Simulation summary

Crystal & Space group & Method & Result \\
\hline
Y4Te3S & R-3m & r2SCAN+rVV10 & average volume per atom 27 A^3/atom \\
NiCoScSi$_{2}$ & #119 & r²SCAN & Sc atomic magnetic moment μ(Sc) 0.06 μB; Co atomic magnetic moment μ(Co) 0.90 μB; Ni atomic magnetic moment μ(Ni) 0.25 μB \\
AuCuLaSi$_{2}$ & #119 & r²SCAN & absolute value of eQV_zz/h at the copper nucleus 7.86 MHz; highest NQR transition frequency for Cu 3.93 MHz; EFG V$_{zz}$ (Si) 1.42 ×10²¹ V/m²; EFG asymmetry parameter η at the Si site 0.79 \\
NiP$_{2}$Se$_{6}$ & #5 & r2SCAN+rVV10 & effective mass of electrons 1.20 m_e \\
tetragonal dimanganese boride & #140 & r²SCAN & Fermi-level DOS projected onto Mn 3d orbitals (per eV per Mn atom) 0.40; Fermi-level DOS projected onto B 2p orbitals (per eV per B atom) 0.063 \\
BaAg2MnV2O8 & P-3 & r2SCAN+U & bulk modulus B$_{0}$ 88 GPa \\
Sc$_{4}$CTe$_{2}$Se & #10 & r²SCAN & optical dielectric constant (real part, 633 nm) 7.1; ε$_{2}$ at 633 nm 6.6 \\
CuRhMg$_{3}$ & #63 & r²SCAN & λ$_{dip}$ (reflectance) 550 nm; reflectance at the dip 53 % \\